Computed values

Calculations on the band of the bend of SiH bonded to Cl and two Si (the higher in wavenumber of 2 such; one mode per cell) at the reacting site before the step Cl* + H* → HCl(g) (with one atom from each of two neighbouring top atoms that aren't dimerised (SiH-Cl and GeH-H); each site atom also has an outer H) on Si (001) (2×1 phase, H-capped elsewhere) (2.4 nm² cell) with DFT (PBEsol) (remark: not checked against measurements) yield an IR intensity per cell with the field normal to the surface of 13 km/mol.